When a P_Te center (site 2 of 3) in Sb2TeSe (space group P3m1) (1 in 9) is calculated with LDA (remark: doubtful: it includes the strain energy of another functional's geometry), the substitution energy is 0.76 eV.
We ran LDA on a (0001)-oriented Au2InGa2 surface (space group P6_3/mmc) (19.7 Å film) (remark: doubtful) and found that its density of states within about 0.2 eV of the Fermi level is 0.418 states/eV per atom.
When Zn2SSe (space group P3m1) is calculated with HSEsol, the calculated widest gap near the Fermi level is 2.576 eV and the calculated gap between filled and empty levels is 2.576 eV.
We ran PBE+D3(BJ) on an ultrathin sheet of WSeTe (space group P6_3mc) (3 layers) and found that its calculated band gap is 0.29 eV.
When a (11-20)-oriented GaAlN2 surface (space group P3m1) (7.9 Å film) is calculated with PET-OMAD-S+D3(BJ) (machine-learned potential), the surface energy is 2.53 J/m².
We ran MACE-MPA-0+D3(BJ) (machine-learned potential) on GeSSe (space group P3m1) and found that its bulk modulus is 44 GPa.
We ran PET-OMat-S (machine-learned potential) on a (0001)-oriented Rh3Si2 surface (space group P-3m1) (20.2 Å film) and found that its surface energy is 1.66 J/m².
When a slab cut parallel to the (110) plane of MgZnO2 (about 8 Å thick ({100} on the underlying cubic axes)) is calculated with HSE06@PBE, the electron affinity is 2.89 eV.